DFT results

We ran HSE06 on r²SCAN+rVV10 geometries on Sr/Sn co-doped zinc-blende GaN (25% Sr and 25% Sn, as fractions of cation sites) (fully relaxed, single Ga₂₄Sr₁₂Sn₁₂N₄₈ SQS) (remark: this method missed its lab check; a structure has almost no gap, so the k-mesh may be too coarse) and found that its theoretical bandgap (counting any defect levels) is 0.7 eV.
When a C atom (bonded to 3 H and Al; one of 3 alike) of intact adsorbed AlMe3 on Si(100)-(2×1) slab with one OH at the same end of every dimer in a row and one H at the opposite end (coverage = 0.85/nm2) is calculated with r²SCAN ΔSCF on r²SCAN+rVV10 geometries (remark: not checked against measurements; at best metastable, as a reacted form is lower), the C 1s binding energy shift relative to C bonded to 3 H and Al in gas-phase trimethylaluminum is -2.28 eV, the initial-state C 1s CLS (ref.: C bonded to 3 H and Al in gas-phase TMA, AlMe3) is -0.72 eV and the final-state (screening) part of the C 1s shift (relative to C bonded to 3 H and Al in gaseous AlMe3) is -1.56 eV.
When the first intermediate in the aqueous cleavage of the Si-O bond of Si(OSiH3)2F-OSiH3 (a cluster model of SiO2) by water (3 further explicit waters, in pure water, associative path; at this point: adduct) is calculated with B3LYP-D4/C-PCM, the silicon–oxygen separation along the bond to the leaving group is 1.650 angstrom.
When a shorted capacitor of tetragonal (P4mm) PbTiO3 (001) between Pt(001) electrodes (16 cation planes thick, ending in TiO2 below and PbO above, fcc Pt strained to fit the film, abrupt single-domain model, at the top electrode) is calculated with PBEsol on r²SCAN+rVV10 geometries (remark: the same calculation in r2SCAN+rVV10 missed its lab check; a band edge is near the Fermi level in r2SCAN+rVV10, so carriers may spill into the film; includes any change in the interface's bonding), the Φ_n(P away from electrode) − Φ_n(P toward electrode) is 0.23 eV.
When the N_O defect in amorphous In₂O₃ (at an O site with original In–O bond lengths of 2.12, 2.15, 2.17 and 2.47 Å) is calculated with DD-PBE0 (remark: a learned potential made the glass; not checked against measurements, and a related check on crystals missed; one site in one model), the energy change on filling the oxygen vacancy from ½N₂ (charge 0 before and -1 after, Fermi level at the conduction band edge, negative if favourable) is 0.81 eV and the energy change on filling the oxygen vacancy from ½N₂ (charge +2 before and -1 after, Fermi level at the conduction band edge, negative if favourable) is 1.05 eV.
We ran ωB97X-D3(BJ) on gaseous Mo(OHCH2O)(OH)F2 and found that its electric dipole moment is 5.25 D.
When Pd₅InAs (P4/mmm) (geometry optimized at the r²SCAN level) is calculated with LAK, the Sharvin conductance per unit area through the (001) plane is 0.271 ×10¹⁵ S/m², the Sharvin conductance per unit area through the (100) plane is 0.218 ×10¹⁵ S/m², the Sharvin conductance per unit area through the (110) plane is 0.230 ×10¹⁵ S/m², the Sharvin conductance per unit area through the (101) plane is 0.236 ×10¹⁵ S/m² and the Sharvin conductance per unit area through the (111) plane is 0.232 ×10¹⁵ S/m².
When a Zn atom (neighbours O at 1.88, 1.95 and 2.05 Å; H at 1.75 Å; nearest metal Zn at 2.62 Å; 1.75 Å from the defect) at an O vacancy holding two H (charge 0; as two H on metals; the missing O was bonded to 1 In, 1 Ga and 2 Zn; nearest metals Ga at 1.8 Å, Zn at 2.0 Å, In at 2.2 Å, Zn at 2.3 Å and In at 3.6 Å) in melt-quenched amorphous InGaZnO₄ (quench rate 270 K/ps) is calculated with r²SCAN ΔSCF (remark: not checked against measurements; a learned potential made the glass), the Zn 2p core-level binding energy shift relative to the Zn average in the defect-free film is 0.18 eV.
We ran r2SCAN meta-GGA on I migration by the interstitial mechanism in Ir (Fm-3m) (on the way I takes a site of Ir and pushes that atom out) (remark: not checked against measurements; the small cell strains the interstitial, raising its energy; the small cell strains the saddle, raising its energy) and found that its 3D migration energy barrier E_m without zero-point correction is 1.71 eV and its E_m (3D diffusion, with ZPE) is 1.70 eV.
When gaseous InCl2I (name: dichloroiodoindium) is calculated with r²SCAN-D4//ωB97X-D3(BJ) (remark: not checked against measurements; probably a little low, as the bonds to iodine come out too short), the vertical first electron affinity is 1.22 eV and the vertical detachment energy (VDE) of the anion is 3.32 eV.
We ran RPBE//r²SCAN+rVV10 on the reaction H* + H* → H2(g) (recombinative desorption) at neighbouring atoms of two dimers in one row (Si-H and Si-H) on otherwise clean Si0.5Ge0.5(001)-2×1 (2.46 nm² cell) (remark: r2SCAN+rVV10 missed its lab check on barriers; one random arrangement of the alloy) and found that its forward activation energy is 1.79 eV and its backward barrier from the adsorbed products is 0.35 eV.
When a two-atom system of uncharged Zn and Ge in free space (b = 0 trajectory on the lowest electronic state found, as a function of relative translational energy) is calculated with scalar-relativistic PBE0 (remark: not checked against measurements), the closest-approach distance at 1000 eV is 0.569 angstrom and the closest-approach distance at 3000 eV is 0.3962 angstrom.